Calculated properties

Ti2AlC in No. 194, Cr diffusion via vacancies, replacing aluminum, with an aluminum-site vacancy as its partner
functional: RPBE on r2SCAN geometries
remark: not checked against measurements
vacancy–solute binding energy, positive for attraction: 0.05 eV

polar orthorhombic HfO2 (space group 29) with cation-site Al at 12.5% and compensating O vacancies on 3.12% of the O sublattice, lattice-matched to the polar phase's (111) plane under -2% biaxial strain, own minimum-energy orientation, cation disorder from a single Hf28Al4O62 SQS
functional: HSE06 on r2SCAN+rVV10 geometries
remark: not checked against measurements; a more distorted form of the stress-free polar phase is lower
relative energy (polar Pca2_1 film = 0): 0.0 meV per formula unit

substitutional N on an O site near the amorphous HfO2/amorphous InGa3Zn2O8 interface, 1.9 Å into the amorphous HfO2 from interface 1, at a site bonded to 3 Hf + 1 Zn, Fermi level at the VBM of amorphous InGa3Zn2O8, against N2 molecules and O2 molecules
functional: HISS
remark: one site in one model; includes a wider rearrangement of the stack; not checked against measurements
ΔEf, charge state +2: -0.94 eV
ΔEf, charge state +1: 1.76 eV

fluorinated monoclinic HfO2(-111) surface (18.3 F/nm²), Cl atom (bonded to Ti; one of 3 alike) of intact adsorbed TiCl4, 0.76 nm⁻² coverage
functional: r2SCAN+rVV10
remark: the surface is metastable, as it has a lower form; partly dissociated, with a bond stretched by over 18%; a bond of the surface opens
d_Cl-Ti: 2.18 Å
height along the surface normal, measured from the adsorbate-free slab's topmost heavy atom: 2.9 Å

OH-bearing amorphous SiO2 in reconstructed form, with HCl added at 4.1 per nm², recoil ejection of SiCl2 from the surface, COM kick to SiCl2 along the outward normal, 2 Si-O bonds to slab, group's Si at depth 2.29 Å from topmost atom, A_cell = 1.45 nm², T = 0 K
functional: r2SCAN molecular dynamics
remark: not checked against measurements; a learned potential made the glass
outward translational energy of desorbed SiO (estimated, 24.4 eV recoil): 0.26 eV
outward translational energy of desorbed SiCl2O (estimated, 26.05 eV recoil): 7.48 eV
outward translational energy of desorbed SiOCl2 (estimated, 35.43 eV recoil): 16.38 eV

Si3H8(ads) → SiH3SiH2SiH2(ads) + H(ads) on Mo3Si(110) (Si termination, F precoverage 14.8 nm⁻²), cell cross-section 1.35 nm^2
functional: r2SCAN+rVV10//rev-vdW-DF2
remark: the same calculation in rev-vdW-DF2 missed its lab check on clean surfaces' barriers; the layer has a lower arrangement that the search missed; the surface itself rearranges; counts from the reactant's rearranged layer; the top may be too high, as its layer is in a higher form than the reactant's; may include a further rebuilding of the surface; any barrier to entering the layer is left out
transition-state energy relative to the gas-phase reactant: -0.02 eV

regular O atom near the interface of SiO2 on Si0.5Ge0.5(001) strained to Si, 0.5 Å into the amorphous SiO2 from interface 2, total charge +1, reaction: H in a bond of the channel → H on the interface's O
functional: HISS + transition-state theory with a kT/h prefactor
remark: one path at one site in one model; more than one step, with one saddle converged; not checked against measurements
order of magnitude, log10(k/s⁻¹), of the forward rate with zero-point vibrational energy correction at 125 °C: -6.8
order of magnitude, log10(k/s⁻¹), of the forward rate with zero-point vibrational energy correction at 400 °C: 1.5
log10 kr (s⁻¹, ZPE-corrected, T = 125 °C): -2.0
log10 kr (s⁻¹, ZPE-corrected, T = 400 °C): 4.3

3C-SiC, Au replacing Si, 3C polytype, charge 0, spin 3/2, about Td symmetry, nucleus: Si with 4 C at 1.88 to 1.89 Å, 5.34 Å from the atom with the most spin, mean of 12 alike
functional: DD-PBE0 on HSE06 geometries
site spin magnetisation (Voronoi-cell integration): 0.000 electrons